Formula & Space group & Functional & Work function [eV] \\
\hline
Hg$_{2}$TlBi$_{2}$(102) surface & I4/mmm, no. 139 & r2SCAN+rVV10 & 4.2 \\
Heusler ScCu$_{2}$Al(110) surface & - & PBEsol & 3.9 \\